First-principles data

compound	case	theory	remark	result
amorphous 2:3:1 indium-gallium-zinc oxide	O atom (of a hydroxyl; neighbours In at 2.14 Å (which has 5 O), In at 2.37 Å (6 O), In at 2.43 Å (5 O); H at 0.986 Å; 0.99 Å from the defect) at interstitial H (charge +1; as a hydroxyl; nearest metals In at 2.5 Å, In at 2.6 Å, In at 2.8 Å, In at 2.9 Å and Ga at 3.1 Å), 1 eV line broadening, absolute energy scale set by the measured peak of ZnO	r2SCAN with half a core hole	such values missed their lab check; a learned potential made the glass	O K-edge XANES onset energy at σ = 0.25 Mb 533.09 eV; centroid energy of the O K-edge absorption spectrum between 528 and 548 eV 539.50 eV; energy of the 1st of 2 peaks in the oxygen K-edge X-ray absorption spectrum 534.6 eV; energy position of oxygen K-edge XANES peak 2 of 2 538.5 eV
amorphous InGaZnO4 with a low mass density of 5.53 g cm⁻³	O atom (neighbours Ga at 1.81 Å (which has 4 O), Ga at 1.86 Å (3 O), In at 2.14 Å (6 O); 3.06 Å from the defect) at an O vacancy (charge 0; the missing O was bonded to 1 Ga and 2 Zn; nearest metals Ga at 1.4 Å, Zn at 1.8 Å, Ga at 2.9 Å, Zn at 3.1 Å and Ga at 3.8 Å), 1 eV line broadening, absolute energy scale set by the measured peak of ZnO	LAK with a full core hole on r2SCAN geometries	such values missed their lab check; a learned potential made the glass	O K-edge XANES onset energy at σ = 0.25 Mb 532.35 eV; centroid energy of the O K-edge absorption spectrum between 528 and 548 eV 538.93 eV; energy of the 1st of 3 peaks in the oxygen K-edge X-ray absorption spectrum 533.6 eV; energy position of oxygen K-edge XANES peak 2 of 3 538.3 eV; position of the 3rd of 3 oxygen K-edge X-ray absorption peaks 545.2 eV